Ir(111) with one fcc-bound O atom per four top-layer Ir atoms (2×2 periodicity), surface Ir atom (bonded to H and 9 Ir; 1.2 Å below the adsorbate-free surface's top heavy atom) beside reacted PH3 (split into HP (on Ir and O), OH (with O from the slab, with no bond to the surface) and H (on Ir)), θ = 0.98 nm⁻²; RPBE ΔSCF on r²SCAN+rVV10 geometries (remark: its lab check passed, but had no case like this; other products may be lower); Ir 4f7/2 XPS peak position on a Fermi-referenced binding-energy scale calibrated with one measured line 60.21 eV; ΔBE(Ir 4f7/2) vs. the substrate peak -0.60 eV
neutral S atom interacting with a neutral Xe atom in vacuum, zero of energy at infinitely separated atoms, lowest electronic state obtained; scalar-relativistic MP2 (remark: not checked against measurements); energy relative to the separated atoms at R = 0.9 Å 242.1 eV; energy relative to the separated atoms at R = 1 Å 165.8 eV; energy relative to the separated atoms at R = 1.1 Å 114.4 eV; energy relative to the separated atoms at R = 1.2 Å 78.39 eV; energy relative to the separated atoms at R = 1.3 Å 52.90 eV; energy relative to the separated atoms at R = 1.4 Å 35.14 eV
AlFCl → AlF + Cl (gas phase); ωB97M-V//ωB97X-D3(BJ) (remark: not checked against measurements); bond dissociation energy (BDE) at 0 K 2.72 eV
amorphous oxide of In and Ga in the atomic ratio 3:1, O atom (bonded to 3 In at 2.05 to 2.22 Å), quenched sample no. 4, free of defects; r2SCAN meta-GGA (remark: such values missed their lab check; a learned potential made the glass); ¹⁷O C_Q 6.01 MHz; η (EFG) 0.18
gaseous SnCl2(CO), name: carbonyldichlorotin; ωB97X-D3(BJ); r(Sn-Cl) (center to ligand) 2.367 Å; d(Sn–C) 2.861 Å; bond angle ∠(C–Sn–Cl) 81 deg; bond angle ∠(Cl–Sn–Cl) 98 deg
BHN(CH3)2* dissociation into N(CH3)2* and BH* on W(110); harmonic transition-state theory on rev-vdW-DF2 (remark: this method missed its lab check on barriers); log10 of the rate constant of the forward reaction in s⁻¹ at 200 °C 0.4; log10 of the rate constant of the forward reaction in s⁻¹ at 300 °C 2.6; log10 of the rate constant of the forward reaction in s⁻¹ at 400 °C 4.2; base-10 logarithm of the per-site reverse rate constant in s⁻¹ at 300 °C and unit coverages 4.7
O-covered Pt(111) at a coverage of 22.5 O atoms/nm², starting from the clean surface, reaction H2O(g) → O(surface) + H2(g), surface area of 0.80 nm² per cell; RPBE//r²SCAN+rVV10 (remark: r2SCAN+rVV10 missed its lab check; a rebuilt layer, which a real surface needn't reach; r2SCAN+rVV10's magnetism here may be an artefact); average ΔE of reaction over the coverage range from zero to the present coverage 1.91 eV
the Σ5 (430)/(100)[001] asymmetric tilt grain boundary in fluorite CoSi2; r²SCAN + Landauer transport (remark: this method missed its lab check on pure metals' clean boundaries); specific resistance (resistance × area) 2.50 fΩ m²; mean probability of electron backscattering into the (430) grain for incidence from that grain 66.7 %; mean probability of electron backscattering into the (100) grain for incidence from that grain 66.3 %; Landauer conductance per unit area 0.2663 ×10¹⁵ S/m²
amorphous 2:2:1 indium-gallium-zinc oxide, O atom (bonded to 3 In at 2.04 to 2.13 Å), quenched sample no. 4, free of defects; r²SCAN with semicore states (remark: such values missed their lab check; a learned potential made the glass); ¹⁷O C_Q 3.88 MHz
LuAu3Al7 in R-3c, r2SCAN structure; HSE06 hybrid DFT; ⟨vF⟩ 7.99 ×10⁵ m/s
diamond cubic Si, vacancy–chlorine defect pair (V_Si–Cl_i), overall spin moment 1 μB when the defect charge is +2, 0 μB when it is +1; HISS (remark: may be a broken-symmetry spin state; such barriers missed their lab check, and real ones can be far lower); classical hole capture barrier at charge +1 from the configuration coordinate diagram 0.31 eV; Marcus barrier for valence-band hole capture by the +1 charge state 0.02 eV
the reaction Ta(CO)4* → Ta(CO)3* + CO* on Al-terminated Al3Ta(110); r²SCAN+rVV10//rev-vdW-DF2 (remark: this method puts whole depositions too far uphill); surface reaction energy ΔE, each adsorbate in its own cell 0.28 eV
OH-terminated amorphous Al2O3 (7.2 OH nm⁻²), MoCl5 adsorbed on a full inhibitor layer of benzenethiol (bound by PhSH + OH* → C6H5S* + H2O; 2.7 per nm²), less one molecule per cell,, supercell area 1.11 nm², p_gas = 10 Pa; transition-state theory on HSE06-D3(BJ)//r²SCAN+rVV10 (remark: not checked against measurements; one patch of a glass that a learned potential made; the slab has a lower form; with estimated vibrations); log10 of the fractional coverage of physisorbed or chemisorbed intact molecules in equilibrium with the gas at 400 °C, not counting reactions -2.2
HfSiO4 with an amorphous structure, reaction Hf-O + NH3 → Hf-NH2 + H-O of one molecule with one Hf-O bond, single reaction site chosen for low ETS and low E_product, 1.97 Å bond, first shell of attacked Hf: 6 O, of leaving O: 2 Hf, θ(Hf–O–Hf) = 107°; PBE0-D3(BJ) on r²SCAN+rVV10 geometries (remark: the same calculation in r2SCAN+rVV10 missed its lab check on reaction energies; a learned potential made the glass; other bonds change too; the search is unsure in glasses with a metal; the attacked bond doesn't fully break); overall reaction energy from the free gas molecule and guest-free glass to the product (negative if downhill) -1.10 eV
LuPt2Si in Pnma, r2SCAN structure, axes c < b < a; r²SCAN + spin-orbit coupling; Sharvin conductance per unit area through the (001) plane 0.340 ×10¹⁵ S/m²; Sharvin conductance per unit area through the (100) plane 0.209 ×10¹⁵ S/m²; Sharvin conductance per unit area through the (010) plane 0.348 ×10¹⁵ S/m²; Sharvin conductance per unit area through the (110) plane 0.279 ×10¹⁵ S/m²; Sharvin conductance per unit area through the (101) plane 0.302 ×10¹⁵ S/m²; Sharvin conductance per unit area through the (011) plane 0.329 ×10¹⁵ S/m²
decomposition of adsorbed SiH2N(C(CH3)(NCH3))(CH3) to adsorbed N,N'-dimethylacetamidinate and adsorbed SiH2 over Si-terminated NiSi2(111), Me-amd: N,N'-dimethylacetamidinate; harmonic transition-state theory on r²SCAN+rVV10//rev-vdW-DF2 (remark: the same calculation in rev-vdW-DF2 missed its lab check on barriers); log10 of the rate constant of the forward reaction in s⁻¹ at 200 °C 5.0; log10 of the rate constant of the forward reaction in s⁻¹ at 300 °C 6.4; log10 of the rate constant of the forward reaction in s⁻¹ at 400 °C 7.4; base-10 logarithm of the per-site reverse rate constant in s⁻¹ at 300 °C and unit coverages 6.9
neutral F atom interacting with a neutral Al atom in vacuum, lowest electronic state found, head-on collision, vs. center-of-mass energy; scalar-relativistic Hartree-Fock (remark: not checked against measurements); internuclear separation at closest approach for E = 1000 eV 0.3231 Å; internuclear separation at closest approach for E = 3000 eV 0.1919 Å
OH-covered Cu2O(100) (5.6 bridging OH per nm²), a model for native Cu oxide, reaction O-[C3H9Si]* + MoCl5 → O-MoCl4* + [C3H9Si]Cl at a full inhibitor layer of (dimethylamino)trimethylsilane (bound by SiMe3(NMe2) + H* → SiC3H9* + C2H7N; 2.8 per nm²), less one molecule per cell,, A = 1.43 nm² per cell; rev-vdW-DF2//r²SCAN+rVV10 (remark: not checked against measurements; an unconfirmed saddle); energy of the transition state with respect to the separated reactants 0.41 eV; activation energy from the adsorbed state 1.94 eV
ferromagnetic Ni(100) slab with one Cu-for-Ni substitution 5.2 Å below the surface; rev-vdW-DF2; vertical position of Cu above the clean surface's outermost atoms -5.18 Å; off-site relaxation distance of copper 0.01 Å; shortest d(Cu–Ni) 2.48 Å; Bader charge of the copper atom 0.04 e; change in the slab's magnetic moment -0.9 μB; largest atomic displacement in the host lattice 0.03 Å
gas-phase dissociation MoCp(OMe)2⁺ → MoCp(OMe) + OCH3⁺ (rearranged); ωB97M-V//ωB97X-D3(BJ) (remark: not checked against measurements); E_diss at 0 K 4.68 eV
interstitial H near the interface of SiO2 on the polar faces of 4H-SiC, 7.0 Å into the 4H-SiC from interface 2, the C face, (000-1), of 4H-SiC against SiO2, bonded to 1 C + 1 Si at charge +1, bonded to 4 Si at charge -1; HISS (remark: one site in one model; the same calculation in HSE06 missed its lab check); effective Hubbard correlation energy U of the defect at charge 0 -1.55 eV
the aqueous cleavage of the Ge-H bond of GeH(GeH3)2-H (a cluster model of germanium) by water (helped by NH3), 3 further explicit waters, etchant at 1 mol/L, direct path with no adduct; ωB97M-V/C-PCM//B3LYP-D4 (remark: this method missed its lab check); Gibbs free energy of the reactant complex relative to the separated reactants at 25 °C 42.7 kJ mol⁻¹; free energy barrier measured from the isolated reactants at 25 °C for forming Ge–O and breaking Ge–H with H transfer 151.1 kJ mol⁻¹; Gibbs energy ΔG of the post-reactive complex relative to the reactants at infinite separation (25 °C) 31.9 kJ mol⁻¹
a free-standing (101) film of 12 cation layers cut from polar orthorhombic (Pca21) Hf0.5Zr0.5O2, polar axis c, Hf and Zr in alternate planes, with 3 H2O taken up on each face and 1 × (H⁺ taken off on the positive face and H⁺ added on the negative face) per 37 Å² cell; r²SCAN+rVV10 (remark: not checked against measurements); mean metal–OH distance for OH bonded to 2 metal atoms at the positive polar face 2.28 Å; avg. Bader partial charge of OH (bound to 2 cations, positive polar surface) -0.71 e; mean metal–OH distance for OH bonded to 3 metal atoms at the positive polar face 2.29 Å; avg. Bader partial charge of OH (bound to 3 cations, positive polar surface) -0.69 e; average length of the bond from H2O to its 1 coordinating metal ion at the positive polar termination 2.25 Å; mean Bader charge of H2O ligands bound to 1 cation on the face at the positive end of the polarization 0.00 e
nitrogen-doped t-Hf0.5Zr0.5O2 (P42/nmc), anion-site dopant fraction 3.12%, compensating oxygen-vacancy fraction 1.56% of O sites, zero stress, one Hf16Zr16O61N2 special quasirandom structure (SQS); r²SCAN+rVV10; effective CN of N 3.9; average length of bonds to N 2.160 Å
SiN(C(CH3)(NCH3))(CH3) adsorbed on Ru(10-11); rev-vdW-DF2 (remark: this method missed its lab check; some starts fell apart, so it may be short-lived); ΔEf [CH4(g)/NH3(g)/SiH4(g)/H2(g) reference] 0.30 eV
Al8Mo3 in C2/m, random substitution of aluminum by molybdenum, 8% of Al sites, equivalent to 6.1 per 100 total lattice sites; DFT (PBEsol); atomic RMSD from ideal lattice sites 0.13 Å; largest principal strain against the perfect crystal at equal volume (in any cell, uncertain by up to 2 points) 2.1 %
the reaction CH2OH* → CH2* + OH* on Al/Co-terminated CoAl(110); r²SCAN+rVV10//rev-vdW-DF2 (remark: the same calculation in rev-vdW-DF2 missed its lab check; the slab's lower magnetic state isn't used); activation barrier relative to the adsorbed reactant 0.13 eV
glassy InGaZnO4, H atom (of a hydroxyl; nearest O at 0.975 and 1.92 Å; its O has Ga at 1.92 Å (which has 4 O), Zn at 2.16 Å (5 O)) at interstitial H (charge +1; as a hydroxyl; nearest metals Ga at 2.3 Å, Zn at 2.4 Å, Zn at 2.6 Å, In at 2.8 Å and In at 2.8 Å); r2SCAN meta-GGA (remark: such values missed their lab check, which had only other elements; a learned potential made the glass; includes a lasting rearrangement of the glass); ²H C_Q 0.266 MHz; η (EFG) 0.01
O-atom transfer RuOF4(g) + CO(g) → RuF4(g) + CO2(g); PBE0-D3(BJ) on a saddle from the learned potential OrbMol-v2 (remark: not checked against measurements; DFT didn't confirm this saddle); relative electronic energy ΔE of the singlet TS (separated reactants as zero) 100.4 kJ mol⁻¹; transition-state electronic energy relative to the separated reactants (quintet path) 148.3 kJ/mol
3C-SiC in F-43m, interstitial Ge, in the lowest form on its migration path; r2SCAN meta-GGA (remark: not checked against measurements); ΔV_rel (q = +4, EF = EV) 12.9 Å³; relaxation volume for q = +4, EF at the CBM 11.1 Å³
substitutional CH3 on the N site in a freestanding h-BN monolayer; HSE06 hybrid DFT (remark: the carrier is lower when delocalised; one charge is never the lowest in HSE06 (negative U); the conduction band edge is a weakly bound state; such values missed their lab check); (+2/+1) charge transition level below the CBM 6.33 eV; (-1/-2) charge transition level below the CBM 0.50 eV
ZrCuGa in P63/mmc; r2SCAN meta-GGA (remark: not checked against measurements; the lattice has imaginary phonons at 295 K in one or more functionals); total Fermi surface area, summed over both spins 28.5 Å⁻²; ⟨vF⟩ 4.48 ×10⁵ m/s; g(EF), electronic density of states per atom at the Fermi level 0.773 states/(eV atom)